First-principles data

Crystal, Symmetry, Method, Volume per atom [Å3/atom]
BaAsO3, Fm-3m, r2SCAN, 13.1